Computed values

[r²SCAN+rVV10] hydrogenated amorphous silicon carbon nitride (SiCN:H) with 39 at.% H (model composition Si36N22C28H54), reaction Si-N + H2S → Si-SH + H-N of one molecule with one Si-N bond, one typical site, d(Si–N) = 1.81 Å, ∠Si–N–Si = 109° and 123° to this bond, attacked Si coordination 1 H + 1 N + 2 C, leaving N coordination 3 Si (remark: this method missed its lab check on reaction energies; the glass is a bond-switching model; includes a lasting rearrangement of the glass): ΔE_rxn (vs. free molecule + empty glass, negative = favourable) = 0.22 eV